First-principles data

- rhombohedral Pt₃Pd₅ [R-3m], Au at the Pd position (Au_Pd) (site 3 of 3), 1 out of 20: PBEsol substitution energy 0.05 eV
- CdSiAs2 [P-4m2], B substituting for Si, 1 in 8: r2SCAN+D4 substitution energy 1.18 eV
- monoclinic SnGe₅ [P2₁/m], Si at the Sn position (Si_Sn), 1 out of 8: MACE-MPA-0 (machine-learned potential) substitution energy -0.06 eV
- cubic double perovskite Ba₂YMoO₆, W at the Mo position (W_Mo), 1 out of 4: r2SCAN (remark: doubtful) substitution energy -0.76 eV